DFT results

Compound	Symmetry	Case	Method	Remark	Result
wurtzite GaN co-doped with Li (4.17% of cation sites) and P (4.17% of cation sites)	-	zero stress, one Ga44Li2P2N48 special quasirandom structure (SQS)	r²SCAN+rVV10	this method missed its lab check	ε∞ (E ⊥ c) 5.34; ε∞,∥ 5.49
pristine Mo(110)	-	reaction MoO2Cl2 → MoO2Cl* + Cl* at a full inhibitor layer of butanoic acid (bound by nPrCOOH → C4H7O* + O* + ½ H2; 3.9 per nm²), less one molecule per cell,, surface cell area 1.54 nm², p = 10 Pa	transition-state theory on optB88-vdW//r²SCAN+rVV10	not checked against measurements; the product can fall back, so it assumes a further step that takes 1 s; with estimated vibrations	base-10 logarithm of the per-site net rate in s⁻¹ at 250 °C, assuming no competing reactions -3.8; base-10 logarithm of the per-site net rate in s⁻¹ at 400 °C, assuming no competing reactions -3.0; base-10 logarithm of the per-site net rate in s⁻¹ at 550 °C, assuming no competing reactions -2.5
second Si–N cleavage intermediate of Si(NH2)3-NHSi(NH2)3 (SiN_x cluster model) in aqueous medium with HF as the attacking reagent	-	3 further explicit waters, etchant at 1 mol/L, associative path; at this point: adduct	ωB97M-V/SMD//B3LYP-D4	-	Wiberg bond order between the central Si and the leaving N 0.53; IAO-derived charge of the silicon center 1.77 e; leaving N atom charge (IAO) -0.99 e; Wiberg bond index of the newly formed Si–F bond 0.48
methyl-terminated OSG (SiCOH) with Me/Si ≈ 0.33 (Si30C10O55H30 cell)	-	reaction Si-O + NH3 → Si-NH2 + H-O of one molecule with one Si-O bond, for one 1.63 Å Si–O bond chosen for its low-energy transition state, attacked Si coordinated by 4 O, leaving O by 2 Si, Si–O–Si angle 126°	transition-state theory on r²SCAN+rVV10	not checked against measurements; the glass is a bond-switching model; no tunnelling or back reaction	base-10 logarithm of the ZPE-inclusive rate prefactor in s⁻¹ at 900 °C 10.1
a single Si adatom on Ru(0001)	-	-	RPBE	not checked against measurements	adatom adsorption energy E_ads (gas-phase atom as zero, negative if bound) -5.157 eV
non-crystalline InGaZnO4	-	O atom (bonded to 2 In and 1 Ga at 1.82 to 2.15 Å), sample 4, generated by quenching, no defect introduced	HSE06 on r²SCAN geometries	such values missed their lab check; a learned potential made the glass	¹⁷O QCC (C_Q) 5.24 MHz
zinc-blende SiGe	F-43m	interstitial F, an ordered alloy, charge 0, spin 1/2, about Cs symmetry, nucleus: F with 1 Si at 1.64 Å, part of the defect, 2.2 Å from the atom with the most spin	PBEsol on HSE06 geometries	this charge is never the stable one; in a test radical the isotropic part was over 25% off the all-electron value	isotropic part of the fluorine-19 hyperfine coupling 305 MHz; axial component b of the fluorine-19 hyperfine interaction (A∥ = a_iso + 2b) 13.9 MHz
SiH3 on p(2×2)-O/Ir(111), 0.25 ML O in fcc hollows	-	molecular adsorbate, areal density 0.98 nm⁻²	r²SCAN+rVV10	at best metastable, as a reacted form is lower in r2SCAN+rVV10	adsorption-induced deformation energy of the surface 0.06 eV; adsorbate deformation energy 0.02 eV; interaction energy between the distorted adsorbate and distorted surface -2.95 eV; ΔEc,nl on adsorption (nonlocal dispersion term) -0.27 eV; change in zero-point vibrational energy on adsorption 0.10 eV; top harmonic vibrational wavenumber of the adsorbate 2182 1/cm
β-Si3N4(0001) with 6.0 NH2 and 6.0 NH per nm² and atomic H adsorbed	-	surface coverage 0.67 /nm²	r²SCAN+rVV10	not checked against measurements; a self-trapped state could be lower	adsorbate binding energy Eb (more negative = stronger binding) -0.26 eV; ΔE_ads relative to ½ H2(g) 2.08 eV
slab model of the orthorhombic Pca21 ZrO2 (100) surface (free-standing, 3 cation layers)	-	polar axis [001], no adsorbates	one-shot HSE06 on r²SCAN+rVV10 orbitals and geometries	not checked against measurements; the film left that phase as it relaxed, and what it became depends on the search	surface excess energy per unit area relative to the parent crystal, averaged over both sides 1.286 J/m2; energy with respect to the bulk monoclinic (P21/c) phase 750.9 meV per cation
tetragonal Be2Ta3	#127	(001) single crystal, in-plane transport perpendicular to [100], fully diffuse surface scattering (p = 0)	r²SCAN + a Boltzmann size-effect model	not checked against measurements; its bulk resistivity comes from a calculation that missed its lab check; the phonons aren't converged	square-wire resistivity at 295 K and 5 nm linewidth 65.0 μΩ-cm; square-wire resistivity at 295 K and 10 nm linewidth 51.0 μΩ-cm; square-wire resistivity at 295 K and 20 nm linewidth 44.3 μΩ-cm
antiparallel WS2-on-MoS2 heterobilayer with AbA BaB stacking	-	stacking listed bottom to top, anions in uppercase, layers strained to a common in-plane lattice constant	HSE06-D3(BJ) on r²SCAN+rVV10 geometries	not checked against measurements	dipole potential step (upper vacuum relative to lower vacuum) 23.5 mV